Computed values

With transition-state theory on optB88-vdW//r2SCAN+rVV10, we obtain for the reaction Ru(C6H6)(chd) → Ru(C6H6)* + chd (Ru(C6H6)(chd) = (benzene)(1,3-cyclohexadiene)ruthenium) at a full inhibitor layer of bis(dimethylamino)dimethylsilane (bound by SiMe2(NMe2)2 + H* → SiC4H12N* + C2H7N; 2.1 per nm²) on amorphous SiO2 with 4.1 OH per nm² (1.45 nm² cell, gas at 10 Pa) (remark: not checked against measurements; from a constrained structure, not a true saddle; includes a rearrangement of the surface; one patch of a glass that a learned potential made; the constraint may raise the top; the products lie above the transition state; the slab has a lower form; with estimated vibrations) a log10 of the net rate per site in s⁻¹, ignoring competing reactions (150 °C) of -34.7, a log10 of the net rate per site in s⁻¹, ignoring competing reactions (250 °C) of -27.3 and a log10 of the net rate per site in s⁻¹, ignoring competing reactions (350 °C) of -22.3.